Calculated properties

formula; system; method; remark; log10 of the net rate per site in s⁻¹, ignoring competing reactions (150 °C); log10 of the net rate per site in s⁻¹, ignoring competing reactions (250 °C); log10 of the net rate per site in s⁻¹, ignoring competing reactions (350 °C)
OH-terminated amorphous SiO2 (4.1 OH nm⁻²); "reaction O-H* + Mo(cht)(CO)3 → O-Mo(CO)3(cht·H)* (Mo(cht)(CO)3 = tricarbonyl(cycloheptatriene)molybdenum) at a full inhibitor layer of (dimethylamino)trimethylsilane (bound by SiMe3(NMe2) + H* → SiC3H9* + C2H7N; 2.8 per nm²), 1.45 nm² periodic slab, gas held at 10 Pa"; transition-state theory on ωB97M-V//r²SCAN+rVV10; "not checked against measurements; an upper limit; from a constrained structure, not a true saddle; one patch of a glass that a learned potential made; the final products' energy is unknown; the slab has a lower form; the true top may be higher; with estimated vibrations"; -23.0; -18.9; -16.1